Calculated properties

PtPd4Ni4 [I4/mmm] was studied in r²SCAN, where its a equals 8.073 Å and its lattice parameter c equals 3.655 Å.
Within r²SCAN, Ru2PtNi [R3m, #160] is found to have an a of 2.684 Å, a lattice parameter c of 25.79 Å, a mass density of 14.11 g/cm³, a mean nearest-neighbour distance of 2.598 Å and a smallest interatomic separation of 2.584 Å.
Within r²SCAN, Sr on the K site (Sr_K) in K2Te3 (potassium tritelluride) [Pnma, #62] (1-in-16 replacement) is found to have an a of 16.26 Å, a cell length b of 10.04 Å, a lattice parameter c of 4.735 Å, an average distance from the dopant site to its 8 nearest neighbors of 3.535 Å and a change in cell volume per atom of -0.506 %.
Pt on the Ni site (Pt_Ni) in HfNi2Si2 [I4/mmm, #139] (1-in-10 replacement) was studied in r²SCAN, where its a equals 3.744 Å, its lattice parameter c equals 9.678 Å, its average distance from the dopant site to its 4 nearest neighbors equals 2.361 Å and its change in cell volume per atom equals 1.970 %.
Ag on the Pt site (Ag_Pt) in FeCo2PtNi4 [P4/mmm, #123] (1-in-4 replacement) was studied in r²SCAN, where its a equals 5.050 Å, its lattice parameter c equals 3.614 Å, its average distance from the dopant site to its 12 nearest neighbors equals 2.575 Å and its change in cell volume per atom equals 0.158 %.
Y2RuNiGa4 [Amm2, #38] was studied in r²SCAN, where its a equals 6.868 Å, its cell length b equals 4.105 Å and its lattice parameter c equals 10.08 Å.
Within r²SCAN, Ni on the Cu site (Ni_Cu) (site 4 of 5) in CoCu7 [P2/m, #10] (1-in-28 replacement) is found to have an a of 4.383 Å, a cell length b of 2.519 Å, a lattice parameter c of 8.393 Å, an average distance from the dopant site to its 12 nearest neighbors of 2.517 Å and a change in cell volume per atom of -0.493 %.
Within r²SCAN, a two-dimensional (2D) nanosheet of ZrTeS4 is found to have an a of 3.743 Å, a cell length b of 6.589 Å and a thickness between the outermost atoms of 2.943 Å.
Pt2AuCu5 [I4/mmm, #139] was studied in r²SCAN, where its a equals 5.468 Å, its lattice parameter c equals 7.140 Å, its mass density equals 14.08 g/cm³, its mean nearest-neighbour distance equals 2.631 Å and its average distance d_avg from Cu to the 12 nearest atoms equals 2.665 Å.
Within PBEsol, Ag on the Cd site (Ag_Cd) (site 3 of 6) in Cd6S2Se3Te [P3m1, #156] (1-in-24 replacement) is found to have an a of 4.263 Å, a lattice parameter c of 21.11 Å, an average distance from the dopant site to its 4 nearest neighbors of 2.580 Å and a change in cell volume per atom of -0.678 %.
Within HSE06, BeMg2Te2Se [Cm, #8] is found to have an a of 22.48 Å, a cell length b of 4.236 Å, a lattice parameter c of 7.310 Å, a mass density of 3.952 g/cm³, a mean nearest-neighbour distance of 2.526 Å and a conventional-cell β of 108.9 °.
Cd on the Al site (Cd_Al) in Ti3Mo3PtAl [R3, #146] (1-in-4 replacement) was studied in r²SCAN, where its a equals 7.075 Å, its lattice parameter c equals 8.688 Å, its average distance from the dopant site to its 12 nearest neighbors equals 2.867 Å and its change in cell volume per atom equals 0.819 %.
Within r²SCAN, Sc2AlN3 [Pmmn, #59] is found to have an a of 3.060 Å, a cell length b of 4.424 Å and a lattice parameter c of 9.200 Å.
Within r²SCAN, HgGa2Po4 [I-4, #82] is found to have an a of 6.375 Å and a lattice parameter c of 12.25 Å.
Within r²SCAN, Sb on the Si site (Sb_Si) in Sr3Fe3Si2NbO14 [P321, #150] (1-in-6 replacement) (remark: not the ground state) is found to have an a of 8.314 Å, a lattice parameter c of 5.190 Å, an average distance from the dopant site to its 4 nearest neighbors of 1.881 Å and a change in cell volume per atom of 0.879 %.
Te substituting for Sb (next to 1 Ga and 3 In) in In2Ga4AlSb7 [Imm2] (1 in 14) was studied in r²SCAN, where its a equals 4.437 Å, its cell length b equals 31.27 Å, its lattice parameter c equals 6.275 Å, its average distance from the dopant site to its 4 nearest neighbors equals 2.881 Å and its change in cell volume per atom equals 1.450 %.
Within HSE06, Ca2SnTe3 [Immm, #71] is found to have an a of 4.517 Å, a cell length b of 6.373 Å, a lattice parameter c of 13.60 Å, a mass density of 4.933 g/cm³, a mean nearest-neighbour distance of 3.187 Å and an average distance d_avg from Sn to the 6 nearest atoms of 3.197 Å.
Within r²SCAN, Sn2Ge5 [P-1, #2] is found to have an a of 4.188 Å, a cell length b of 5.943 Å and a lattice parameter c of 15.13 Å.
Within HSE06+D3, Y on the In site (Y_In) (site 1 of 2) in ε-indium monoselenide [P-6m2, #187] (doped with 6.25% yttrium) is found to have an a of 4.076 Å, a lattice parameter c of 16.74 Å, an average distance from the dopant site to its 4 nearest neighbors of 2.808 Å and a change in cell volume per atom of 0.061 %.
Au on the Co site (Au_Co) in CaCoSi [P4/nmm, #129] (1-in-8 replacement) was studied in r²SCAN, where its a equals 3.892 Å, its lattice parameter c equals 7.546 Å, its average distance from the dopant site to its 4 nearest neighbors equals 2.481 Å and its change in cell volume per atom equals -0.498 %.
Within r²SCAN, Se on the Br site (Se_Br) in AcOBr (actinium oxybromide) [P4/nmm, #129] (doped with 25% selenium) is found to have an a of 4.303 Å, a lattice parameter c of 7.679 Å, an average distance from the dopant site to its 18 nearest neighbors of 3.716 Å and a change in cell volume per atom of 0.856 %.
Within r²SCAN, CsSrF3 (cesium strontium fluoride) [R-3c, #167] is found to have an a of 6.747 Å and a lattice parameter c of 16.32 Å.
La3Ni2Au2 [P-1, #2] was studied in r²SCAN, where its a equals 3.990 Å, its cell length b equals 5.950 Å, its lattice parameter c equals 8.065 Å, its mass density equals 9.191 g/cm³, its mean nearest-neighbour distance equals 2.729 Å and its average distance d_avg from La to the 8 nearest atoms equals 3.132 Å.
Se on the Te site (Se_Te) (site 3 of 7) in CdHg4Zn2Te7 [Imm2, #44] (1-in-14 replacement) was studied in r²SCAN, where its a equals 4.518 Å, its cell length b equals 4.521 Å, its lattice parameter c equals 45.12 Å, its average distance from the dopant site to its 4 nearest neighbors equals 2.692 Å and its change in cell volume per atom equals -1.359 %.
Ag substituting for Cd in CdHg5S6 [P1] (1 in 4) was studied in r2SCAN+D3(BJ), where its a equals 4.186 Å, its cell length b equals 6.980 Å, its lattice parameter c equals 10.21 Å, its average distance from the dopant site to its 4 nearest neighbors equals 2.568 Å and its change in cell volume per atom equals -0.770 %.
A film, in (111) orientation, of AuGa2 (thickness ≈ 10 Å) was studied in PBEsol, where its a equals 4.314 Å and its mean nearest-neighbour distance equals 2.622 Å.
Within r²SCAN, C on the Se site (C_Se) (site 2 of 3) in enargite-type copper selenophosphate (1-in-16 replacement) is found to have an a of 7.507 Å, a cell length b of 6.646 Å, a lattice parameter c of 6.299 Å, an average distance from the dopant site to its 4 nearest neighbors of 1.866 Å and a change in cell volume per atom of -3.711 %.
Within r²SCAN, Sc4Si2N [I4/mmm] is found to have an a of 4.227 Å, a lattice parameter c of 14.21 Å, a mass density of 3.270 g/cm³, a mean nearest-neighbour distance of 2.368 Å and an average distance d_avg from N to the 6 nearest atoms of 2.191 Å.
A two-dimensional (2D) nanosheet of PtS2 (platinum disulfide) was studied in HSE06, where its a equals 3.520 Å and its thickness between the outermost atoms equals 2.450 Å.
Within r²SCAN, Nb substituting for Hf in MgSc2HfO6 [R3] (1 in 4) is found to have an a of 5.314 Å, a lattice parameter c of 14.14 Å, an average distance from the dopant site to its 6 nearest neighbors of 2.064 Å and a change in cell volume per atom of -0.345 %.
Within r2SCAN+D3(BJ), Sc substituting for Mo (site 2 of 2) in WTiMo2S8 [Pmm2] (1 in 4) is found to have an a of 3.256 Å, a cell length b of 12.15 Å, a lattice parameter c of 5.633 Å, an average distance from the dopant site to its 6 nearest neighbors of 2.500 Å and a change in cell volume per atom of 2.730 %.
Within PBEsol, As on the Si site (As_Si) (site 3 of 3) in La2MnIr3Si4 [C222, #21] (1-in-12 replacement) is found to have an a of 5.864 Å, a cell length b of 5.866 Å, a lattice parameter c of 10.05 Å, an average distance from the dopant site to its 5 nearest neighbors of 2.495 Å and a change in cell volume per atom of 0.402 %.